First-principles data

formula & symmetry & system & method & remark & result \\
\hline
rhombohedral Ta6Pt7 intermetallic & #166 & - & HSEsol & - & volume 16 Å³/atom \\
tetragonal platinum sulfide PtS & #84 & - & GFN1-xTB (tight binding) & doubtful & hole mass (harmonic mean over directions) 0.744 m_e \\
monoclinic hafnium manganese selenide Hf2MnSe4 & #12 & using the Hf2MnS4 cell parameters & DFT (r2SCAN) & - & net magnetic moment 0.6 μB/atom \\
cubic CSe & #198 & - & DD-r2SCANH & - & theoretical smallest direct gap 5.820 eV \\
rhombohedral lithium ruthenium oxide LiRuO3 & #148 & - & DFT-PBEsol & doubtful: the gap is so narrow that the bands may be crossed or inverted & theoretical smallest direct gap 0.077 eV \\
tetragonal IrRhSn4 intermetallic & #123 & - & DFT (r2SCAN) & - & volume 21 Å³/atom \\
tetragonal LaTa2Fe3 intermetallic & #123 & magnetic ordering: ferromagnetic & DFT (r2SCAN) & - & density of states within about 0.4 eV of the Fermi level 0.796 states/eV per atom; spin polarisation near the Fermi level -14.63 %; largest spin moment on one atom 1.118 μB \\
triclinic SrAs2Se3S & #1 & P1 chemical order, 59% hetero-pairs & SCAN & doubtful: it includes the strain energy of another functional's geometry & energy relative to the P1 order with 54% unlike pairs 20.41 meV/atom \\
monoclinic LaSc3As4Se4 & #6 & +1.5% equibiaxial strain in (010) & M06 & - & theoretical band gap 1.1 eV \\
Sc4ZrAu & P4/mmm & - & hybrid DFT (HSE06) & - & bulk modulus 68 GPa \\
orthorhombic Sn2SeTe & #31 & uniaxial strain ∥ [100]: +2.4%, transverse dimensions constant & hybrid DFT (HSE06) & - & theoretical smallest direct gap 1.150 eV \\
tetragonal La2OS2 & #129 & - & vdW-DF-C09 & without LO-TO splitting & highest zone-center phonon frequency 477 cm-1 \\